DFT results

Cl in an interstitial position adjacent to a substitutional Ge impurity in diamond cubic Si (C1-symmetric defect with net charge +1) was studied in RPBE at r2SCAN's lattice (remark: may depend on the cell's size and k-points), where its mean Cl–Si distance (defect Cl to 2 Si neighbours) equals 2.168 Å.